DFT results

crystal; system; theory; remark; distance from the Y atom to its nearest neighbour, O (charge +1) [Å]; displacement of the Y atom from the lattice site (charge +1) [Å]
tetragonal barium titanate; yttrium-on-titanium substitution; r2SCAN; the perfect host is probably unstable at 0 K; 2.15; 0.07